Calculated properties

| Compound | Symmetry | Case | observed | Theory | Result |
|---|---|---|---|---|---|
| ThSb2 (thorium diantimonide) | P4/nmm, tetragonal | - | - | DFT-r2SCAN | ρ_calc 8.82 g cm⁻³; ΔE vs. competing phases -61 meV atom⁻¹; cohesive energy per atom 4.60 eV/atom; electronic DOS g(E_F) 0.34 per eV per atom |
| cubic cesium germanium chloride | Pm-3m, cubic | - | - | r2SCAN+rVV10 | theoretical E_P at the smallest direct gap 10.59 eV |
| Cl3GeLi | R3c, rhombohedral | - | - | DFT-r2SCAN | ρ_calc 2.71 g cm⁻³; ΔE vs. competing phases 72 meV atom⁻¹; cohesive energy per atom 3.18 eV/atom |
| H2Li2Pt | I4/mmm, tetragonal | wavelength: 633, thickness: 10 | - | r2SCAN, from the optical spectrum | plasma frequency of the Drude term 4.28 eV |
| BiCoTh | F-43m, cubic | - | - | r2SCAN+rVV10 | electron effective mass m* 0.49 m0 |
| As2Cd2Sr | P-3m1, trigonal | - | - | DFT-r2SCAN | volume per atom 26 A^3/atom |
| Bi2KPd3 | P6/mmm, hexagonal | - | - | DFT-r2SCAN | formation energy -0.3 eV/atom |
| AlB4Mg2 | Immm, orthorhombic | - | - | DFT-r2SCAN | magnetic moment 0.0 Bohr magnetons per atom |
| Cd2PdSr6 | P-62m, hexagonal | wavelength: 633, thickness: 10 | - | PBEsol, from the optical spectrum | plasma frequency of the Drude term 2.32 eV |
| CaPO3F | P21/m | - | - | DFT-r2SCAN | formation energy -3.1 eV/atom |
| B3HSc2 | R-3m, rhombohedral | - | - | DFT-r2SCAN | minimum over directions of the r2SCAN phonon-limited resistivity ρ at 300 K 12.76 micro-ohm cm; resistivity anisotropy ρ_max/ρ_min (r2SCAN) 1.54; r2SCAN electron-phonon resistivity at 77 K in the Ziman approximation 0.57 micro-ohm cm; temperature coefficient of the phonon-limited resistivity at 300 K 0.52 % per K; τ_Drude (300 K, r2SCAN) 17.1 fs; r2SCAN plasma frequency 4.45 eV |
| MoH2 (molybdenum dihydride) | P63mc, hexagonal | - | - | DFT-r2SCAN | ρ_calc 7.79 g cm⁻³; ΔE vs. competing phases 66 meV atom⁻¹; electronic DOS g(E_F) 0.27 per eV per atom |
| B6Nb3Pd2Rh4 | P1, triclinic | - | - | DFT-r2SCAN | magnetic moment 0.0 Bohr magnetons per atom |
| CsCl-type HfOs | - | - | - | anisotropic Eliashberg theory in PBEsol | T_c (aniso. Eliashberg) 0.0 K |
| Mg3P2 | R-3c | - | Mg3P2 (Ia-3): formation enthalpy = -464.42 kJ/mol, or -0.96269 eV/atom (298 K) | r2SCAN+rVV10 | formation energy -0.7 eV/atom |
| HgNa2Se2 | Ibam, orthorhombic | - | - | r2SCAN+rVV10 | lowest zone-centre optical mode frequency 18 1/cm; max. Gamma-point phonon frequency (incl. LO/TO splitting) 224 1/cm |
| SrNbO2N (strontium niobium oxynitride) | I4cm, tetragonal | - | - | DFT-r2SCAN | volume per atom 13 A^3/atom |
| Li2SnF6 (lithium hexafluorostannate) | P-31m, trigonal | - | - | r2SCAN+rVV10 | formation energy -3.0 eV/atom |
| InLiPtTi | F-43m, cubic | - | - | DFT-r2SCAN | formation energy -0.8 eV/atom |
| NaO3RbSi | Cc, monoclinic | - | - | DFT-r2SCAN | magnetic moment 0.0 Bohr magnetons per atom |
| Mg(ClO2)2 | C2 | - | - | DFT-r2SCAN | electronic contribution to the dielectric constant from r2SCAN 2.68 |
| K2PtBr4 (potassium tetrabromoplatinate(II)) | P4/mmm, tetragonal | - | - | an independent-particle absorption spectrum (r2SCAN+rVV10, shifted to HSE06's gap) | birefringence (λ = 589 nm) 0.247; n(589 nm) 1.87; theoretical blueshift of the optical absorption onset from the electronic band gap 1.70 eV |
| BaPd2Al2 | I4/mmm | - | - | DFT-PBEsol | phonon contribution to the resistivity at T = 300 K along the best-conducting axis 11.97 micro-ohm cm; maximum-to-minimum directional resistivity ratio 2.86; Ziman resistivity ρ_e-ph at T = 77 K 2.97 micro-ohm cm; temperature coefficient of the phonon-limited resistivity at 300 K 0.35 % per K; electron mean free time in the Drude model at 300 K 11.7 fs; PBEsol plasma energy 5.24 eV |
| LiN | P4/mbm | - | - | DFT-r2SCAN | formation energy -0.4 eV/atom |